Computed values

| Compound | Space group | Functional | Result | experiment |
|---|---|---|---|---|
| Ge3 In1 N3 | P6₃/m, No. 176 | r2SCAN | calculated density 5.08 g/cc; decomposition energy (negative if stable) 216 meV/atom; crystal binding energy relative to isolated atoms 3.96 eV atom⁻¹; density of states at the Fermi level 0.40 per eV per atom | - |
| B1 Bi1 Mn1 Y2 | P2, No. 3 | r²SCAN+rVV10 | calculated density 6.98 g/cc; decomposition energy (negative if stable) 68 meV/atom; crystal binding energy relative to isolated atoms 4.83 eV atom⁻¹; density of states at the Fermi level 0.43 per eV per atom | - |
| Cu2NiF8 | P2/c | r²SCAN+U | calculated density 4.75 g/cc; decomposition energy (negative if stable) 24 meV/atom | - |
| In1 Nb1 O3 | P2₁/c, No. 14 | r2SCAN | calculated density 5.84 g/cc; decomposition energy (negative if stable) 22 meV/atom; crystal binding energy relative to isolated atoms 5.80 eV atom⁻¹ | - |
| Ca1 Rh2 Se4 | Pnma, No. 62 | r2SCAN | calculated density 6.60 g/cc; crystal binding energy relative to isolated atoms 4.27 eV atom⁻¹ | - |
| Mo2Mn4Ga3C3 | Cmcm | r2SCAN | calculated density 7.38 g/cc; crystal binding energy relative to isolated atoms 4.77 eV atom⁻¹; density of states at the Fermi level 0.358 per eV per atom | - |
| Co3 Rh1 Si2 | P4/mmm, No. 123 | r2SCAN | calculated density 8.16 g/cc; decomposition energy (negative if stable) 147 meV/atom; crystal binding energy relative to isolated atoms 5.13 eV atom⁻¹; density of states at the Fermi level 0.65 per eV per atom | - |
| F6 Na1 Sb1 | Fm3̄m, No. 225 | r2SCAN | calculated density 2.99 g/cc; decomposition energy (negative if stable) 7 meV/atom; crystal binding energy relative to isolated atoms 3.84 eV atom⁻¹ | - |
| Ge1 Li2 S3 | Cmc2₁, No. 36 | r2SCAN | calculated density 2.47 g/cc; decomposition energy (negative if stable) -20 meV/atom; crystal binding energy relative to isolated atoms 3.68 eV atom⁻¹ | - |
| Ge1 Se3 | P4₃, No. 78 | r2SCAN | calculated density 4.61 g/cc; decomposition energy (negative if stable) 12 meV/atom; crystal binding energy relative to isolated atoms 3.09 eV atom⁻¹ | Ge1 Se3 (amorphous): density 4.355 g/cm³ (293 K) |
| InAlO | P21/c | r2SCAN | calculated density 5.49 g/cc; decomposition energy (negative if stable) 91 meV/atom; crystal binding energy relative to isolated atoms 4.69 eV atom⁻¹; density of states at the Fermi level 0.19 per eV per atom | - |
| Co2 H1 Sc1 | C2/m, No. 12 | r2SCAN | calculated density 6.18 g/cc; decomposition energy (negative if stable) 169 meV/atom; crystal binding energy relative to isolated atoms 4.17 eV atom⁻¹; density of states at the Fermi level 0.42 per eV per atom | - |
| Fe1 Si1 W1 | Pnma, No. 62 | r2SCAN | calculated density 11.53 g/cc; decomposition energy (negative if stable) 94 meV/atom; crystal binding energy relative to isolated atoms 5.93 eV atom⁻¹; density of states at the Fermi level 0.68 per eV per atom | - |
| In1 Pt2 Sc1 | Fm3̄m, No. 225 | r2SCAN | calculated density 13.01 g/cc; crystal binding energy relative to isolated atoms 5.46 eV atom⁻¹; density of states at the Fermi level 0.429 per eV per atom | - |
| Cu4OI2 | P222 | r²SCAN+rVV10 | calculated density 5.96 g/cc; decomposition energy (negative if stable) 92 meV/atom; crystal binding energy relative to isolated atoms 3.43 eV atom⁻¹; density of states at the Fermi level 0.09 per eV per atom | - |
| Cu2 N4 Si1 Sn3 | R3̄m, No. 166 | r²SCAN+rVV10 | calculated density 6.71 g/cc; decomposition energy (negative if stable) 364 meV/atom; crystal binding energy relative to isolated atoms 4.23 eV atom⁻¹; density of states at the Fermi level 0.28 per eV per atom | - |
| Mn1 Na1 O2 | C2/c, No. 15 | r2SCAN | calculated density 4.34 g/cc; decomposition energy (negative if stable) 39 meV/atom; crystal binding energy relative to isolated atoms 4.53 eV atom⁻¹ | Mn1 Na1 O2 (β, Pmmn): density 4.2 g/cm³ |
| As1 Bi1 | C2/m, No. 12 | r²SCAN+rVV10 | calculated density 8.25 g/cc; decomposition energy (negative if stable) 55 meV/atom; crystal binding energy relative to isolated atoms 2.79 eV atom⁻¹; density of states at the Fermi level 0.10 per eV per atom | - |
| Ba1 Ge1 O2 | Pbcm, No. 57 | r2SCAN | calculated density 5.36 g/cc; decomposition energy (negative if stable) 102 meV/atom; crystal binding energy relative to isolated atoms 5.18 eV atom⁻¹ | - |
| Ca1 Cd1 O3 Te1 V1 | P2₁, No. 4 | r2SCAN | calculated density 5.05 g/cc; decomposition energy (negative if stable) 78 meV/atom; crystal binding energy relative to isolated atoms 4.90 eV atom⁻¹; density of states at the Fermi level 0.09 per eV per atom | - |
| Ag2 Al5 Li3 S10 | Pc, No. 7 | r²SCANh | calculated density 2.82 g/cc; decomposition energy (negative if stable) 1 meV/atom | - |
| F11 K3 Li2 Ti2 | Immm, No. 71 | r²SCAN+U | calculated density 2.83 g/cc; decomposition energy (negative if stable) 34 meV/atom | - |
| Fe3Sc5O12 | P31m | r2SCAN | calculated density 4.30 g/cc; decomposition energy (negative if stable) 51 meV/atom; crystal binding energy relative to isolated atoms 6.40 eV atom⁻¹ | - |
| Ge1 Pd1 S6 Sb2 | P1̄, No. 2 | r²SCAN+rVV10 | calculated density 4.01 g/cc; decomposition energy (negative if stable) 42 meV/atom; crystal binding energy relative to isolated atoms 3.59 eV atom⁻¹ | - |